First-principles data

formula	space group	case	method	result	experimental value
MoSbO4	Cc	-	r²SCAN+U	net magnetic moment μ 0.17 μB/atom	-
MnRuO4 (manganese ruthenium oxide)	I4_1md, no. 109	-	r²SCAN+U	ferromagnetic stabilization energy relative to the lowest competing magnetic order -69 meV per magnetic atom	-
Cu2VO3 (copper vanadium oxide)	P-1, no. 2	-	r²SCAN+U	computed energy gap 0.45 eV	-
SrO2 (strontium oxide)	Immm, no. 71	(301)-oriented surface	DFT (r2SCAN)	specific surface energy 0.52 J/m²	-
ordered InTe0.5S2.5	P-1, no. 2	-	HSE06+D3	net magnetic moment μ 0.00 μB/atom	-
FeGe2 (iron germanide)	P4/mmm, no. 123	-	DFT (r2SCAN)	mean atomic volume 15.3 Å3/atom	-
V-In-Sn compound V4InSn7	Amm2, no. 38	-	DFT (r2SCAN)	net magnetic moment μ 0.00 μB/atom	-
ZrNb3Mn6Si2 (zirconium niobium manganese silicide)	P3m1, no. 156	-	DFT (r2SCAN)	shear elastic modulus 106 GPa; modulus of elasticity 249 GPa	-
Y2MoO7 (yttrium molybdenum oxide)	Immm, no. 71	-	r²SCAN+rVV10	computed smallest valence-to-conduction band separation at the same k-point 0.75 eV	-
InBi	P63mc	-	derived from ABINIT (r²SCAN) and from the RPA on formation and cohesion (on r²SCAN's orbitals)	random-phase approximation energy of formation relative to the DFT value 0.09 eV/atom	-
MgTi2V2N5 (magnesium titanium vanadium nitride)	C2/m, no. 12	-	DFT (r2SCAN)	density 5.21 g/cm³; formation energy ΔEcp relative to the most competing phases 22 meV/atom; E_coh per atom 5.98 eV/atom; Fermi-level density of states 0.10 per eV per atom	-
Ir-Zn-Sn compound Ir2Zn3Sn2	P6_3/mmc, no. 194	-	the learned potential PET-MAD, at its own relaxed structure and not DFT's	MLIP-relaxed volume 17.67 Å3/atom; formation energy from a machine learning potential at its own optimized geometries -0.309 eV/atom; formation energy with respect to competing phases, with relaxations and energies from the same ML interatomic potential -7 meV/atom	-
Mg3MnRu3Sb3O20	Cmm2	-	DFT (r2SCAN)	K0 200 GPa	-
La2TiO5 (lanthanum titanium oxide)	P2_1/c, no. 14	-	r²SCAN+U	density 6.48 g/cm³	La2TiO5 (Pnma): density = 5.5 g/cm³
BaCoGaN2	P21	-	DFT (r2SCAN)	net magnetic moment μ 0.00 μB/atom	-
Ca-Ni-Ga compound CaNi4Ga2	P4_2/mnm, no. 136	(110)-oriented surface, ISPIN = 1	DFT (r2SCAN)	specific surface energy 1.32 J/m²	-